Compound  Space group  Functional  Remark  Result
ordered SnNi2Se0.5S2.5  Cm  SevenNet-l3i5 (machine-learned potential)  doubtful: it relaxed to a cell whose proportions differ from the given one's by over 8%  G_VRH 19.96 GPa; Hill Young's modulus EH 52.29 GPa; highest phonon frequency at q = 0 for the cell used in the calculation 329.8 cm^-1; mixing energy relative to SnNi2Se3 and SnNi2S3 in the P-3m1 structure -6.297 meV/atom; polycrystalline Poisson's ratio ν (Hill average) 0.310; polycrystalline P-wave velocity 3.731 km s⁻¹
mercury vanadium oxide (HgVO3)  P-1  rev-vdW-DF2  -  G_VRH 16.70 GPa; Hill Young's modulus EH 43.95 GPa; polycrystalline Poisson's ratio ν (Hill average) 0.316
CsHBr2  I4/mcm  WC  -  G_VRH 5.63 GPa; Hill Young's modulus EH 14.59 GPa; elastic stiffness constant C11 18.59 GPa; elastic stiffness constant C12 10.79 GPa; elastic stiffness constant C13 8.11 GPa; elastic stiffness constant C33 17.17 GPa
LaHCl2  R3m  rVV10  -  G_VRH 17.89 GPa; Hill Young's modulus EH 44.71 GPa; elastic stiffness constant C11 95.42 GPa; elastic stiffness constant C12 25.55 GPa; elastic stiffness constant C13 12.37 GPa
Mg2Cd3S3Te2  R3m  SevenNet-l3i5 (machine-learned potential)  -  G_VRH 15.45 GPa; Hill Young's modulus EH 41.41 GPa; elastic stiffness constant C11 66.96 GPa; elastic stiffness constant C12 33.20 GPa; elastic stiffness constant C13 28.68 GPa; elastic stiffness constant C33 74.00 GPa
intermetallic Zr6Zn5In  Immm  SevenNet-l3i5 (machine-learned potential)  -  G_VRH 28.91 GPa; Hill Young's modulus EH 79.43 GPa; polycrystalline Poisson's ratio ν (Hill average) 0.374; polycrystalline P-wave velocity 4.494 km s⁻¹; shear sound speed (polycrystalline) 2.018 km s⁻¹; Debye temperature ΘD from the average sound velocity 252.7 K
Fe2Sn3Pb  Fmm2  SevenNet-l3i5 (machine-learned potential)  -  G_VRH 18.62 GPa; Hill Young's modulus EH 51.53 GPa; highest phonon frequency at q = 0 for the cell used in the calculation 159.9 cm^-1; mixing energy relative to FeSn2 and FePb2 in the I4/mcm structure 24.33 meV/atom; polycrystalline Poisson's ratio ν (Hill average) 0.384; polycrystalline P-wave velocity 3.262 km s⁻¹
scandium palladium aluminum silicide (Sc3Pd2Al3Si)  P-62m  PET-MAD-S 1.6 (machine-learned potential)  -  G_VRH 46.19 GPa; Hill Young's modulus EH 119.8 GPa; elastic stiffness constant C11 169.8 GPa; elastic stiffness constant C12 56.57 GPa; elastic stiffness constant C13 82.98 GPa; elastic stiffness constant C33 109.2 GPa
rubidium lithium arsenide (Rb2LiAs)  Cmcm  PET-MAD-S 1.6+D3(BJ) (machine-learned potential)  -  G_VRH 6.28 GPa; Hill Young's modulus EH 16.80 GPa; polycrystalline Poisson's ratio ν (Hill average) 0.338; polycrystalline P-wave velocity 2.837 km s⁻¹; shear sound speed (polycrystalline) 1.402 km s⁻¹; Debye temperature ΘD from the average sound velocity 146.3 K
potassium lithium thallium antimonide (KLiTlSb)  R3m  GGA-PBEsol  -  G_VRH 9.12 GPa; Hill Young's modulus EH 23.45 GPa; elastic stiffness constant C11 39.48 GPa; elastic stiffness constant C12 14.78 GPa; elastic stiffness constant C13 11.35 GPa
intermetallic Zr4Mn  I4/m  MACE-MPA-0 (machine-learned potential)  -  G_VRH 23.57 GPa; Hill Young's modulus EH 65.24 GPa; elastic stiffness constant C11 132.2 GPa; elastic stiffness constant C12 66.20 GPa; elastic stiffness constant C13 71.07 GPa; elastic stiffness constant C33 167.3 GPa
Na2Pb2S3  C2/m  PET-MAD-S 1.6 (machine-learned potential)  -  G_VRH 13.71 GPa; Hill Young's modulus EH 34.74 GPa; polycrystalline Poisson's ratio ν (Hill average) 0.267; polycrystalline P-wave velocity 3.075 km s⁻¹; shear sound speed (polycrystalline) 1.733 km s⁻¹; Debye temperature ΘD from the average sound velocity 187.0 K
intermetallic Ta4Pt  I4/m  EAM (force field)  -  G_VRH 60.01 GPa; Hill Young's modulus EH 162.8 GPa; elastic stiffness constant C11 268.5 GPa; elastic stiffness constant C12 137.4 GPa; elastic stiffness constant C13 162.9 GPa; elastic stiffness constant C33 237.1 GPa
intermetallic Sr4Mg4Ga3Sn  Pm  PET-OMat-S (machine-learned potential)  -  G_VRH 17.68 GPa; Hill Young's modulus EH 44.75 GPa; highest phonon frequency at q = 0 for the cell used in the calculation 217.5 cm^-1; mixing energy relative to SrMgSn and SrMgGa in the Pnma structure 4.914 meV/atom; polycrystalline Poisson's ratio ν (Hill average) 0.266; polycrystalline P-wave velocity 3.833 km s⁻¹
ordered Nb2WSi1.5Ge0.5  Amm2  MACE-MPA-0 (machine-learned potential)  -  G_VRH 106.8 GPa; Hill Young's modulus EH 277.1 GPa; highest phonon frequency at q = 0 for the cell used in the calculation 429.9 cm^-1; mixing energy relative to Nb2WSi2 and Nb2WGe2 in the P4/mbm structure 4.232 meV/atom; polycrystalline Poisson's ratio ν (Hill average) 0.297; polycrystalline P-wave velocity 6.181 km s⁻¹
SrCaScAgTe4  P2/m  GGA-PBEsol  -  G_VRH 21.18 GPa; Hill Young's modulus EH 55.33 GPa; highest phonon frequency at q = 0 for the cell used in the calculation 226.7 cm^-1; polycrystalline Poisson's ratio ν (Hill average) 0.306; polycrystalline P-wave velocity 3.683 km s⁻¹; shear sound speed (polycrystalline) 1.947 km s⁻¹
Hf3ZrIr4Ni4  Cm  PET-OMat-S (machine-learned potential)  -  G_VRH 64.32 GPa; Hill Young's modulus EH 173.9 GPa; highest phonon frequency at q = 0 for the cell used in the calculation 250.8 cm^-1; mixing energy relative to HfIrNi and ZrIrNi in the Cmcm structure 0.557 meV/atom; polycrystalline Poisson's ratio ν (Hill average) 0.352; polycrystalline P-wave velocity 4.454 km s⁻¹
PdCu3Au  Cm  PET-OMAD-S (machine-learned potential)  -  G_VRH 41.77 GPa; Hill Young's modulus EH 115.4 GPa; highest phonon frequency at q = 0 for the cell used in the calculation 213.0 cm^-1; mixing energy relative to PdCu4 and PdAu4 in the I4/m structure -15.25 meV/atom; polycrystalline Poisson's ratio ν (Hill average) 0.382; polycrystalline P-wave velocity 4.191 km s⁻¹
Hg2Mg2Zn2SSe5  Cm  PET-OMAD-S (machine-learned potential)  -  G_VRH 17.02 GPa; Hill Young's modulus EH 46.15 GPa; highest phonon frequency at q = 0 for the cell used in the calculation 332.2 cm^-1; mixing energy relative to Hg2Zn4SSe5 and Hg2Mg4SSe5 in the Cm structure 5.660 meV/atom; polycrystalline Poisson's ratio ν (Hill average) 0.356; polycrystalline P-wave velocity 3.698 km s⁻¹
intermetallic Pd9ZnBi2  P4/mmm  PET-MAD-S 1.6 (machine-learned potential)  -  G_VRH 43.11 GPa; Hill Young's modulus EH 116.6 GPa; elastic stiffness constant C11 177.3 GPa; elastic stiffness constant C12 108.5 GPa; elastic stiffness constant C13 109.8 GPa; elastic stiffness constant C33 173.9 GPa
ordered Cd0.6Zn0.4S0.2Se0.8  R3m  GGA-PBEsol  -  G_VRH 19.55 GPa; Hill Young's modulus EH 52.71 GPa; elastic stiffness constant C11 87.14 GPa; elastic stiffness constant C12 42.68 GPa; elastic stiffness constant C13 39.87 GPa
scandium platinum selenide (Sc6PtSe2)  P-62m  MACE-MPA-0 (machine-learned potential)  -  G_VRH 31.69 GPa; Hill Young's modulus EH 84.15 GPa; elastic stiffness constant C11 117.5 GPa; elastic stiffness constant C12 73.40 GPa; elastic stiffness constant C13 62.28 GPa; elastic stiffness constant C33 105.3 GPa
intermetallic Cu8Ni4In3Sn  I4mm  PET-OMat-S (machine-learned potential)  -  G_VRH 38.05 GPa; Hill Young's modulus EH 103.7 GPa; highest phonon frequency at q = 0 for the cell used in the calculation 228.8 cm^-1; mixing energy relative to Cu2NiSn and Cu2NiIn in the P4/nmm structure -1.360 meV/atom; polycrystalline Poisson's ratio ν (Hill average) 0.363; polycrystalline P-wave velocity 4.421 km s⁻¹
Mg5NiZn4  P4/mmm  PET-OMat-S (machine-learned potential)  -  G_VRH 20.88 GPa; Hill Young's modulus EH 55.65 GPa; elastic stiffness constant C11 66.61 GPa; elastic stiffness constant C12 50.64 GPa; elastic stiffness constant C13 51.06 GPa; elastic stiffness constant C33 60.62 GPa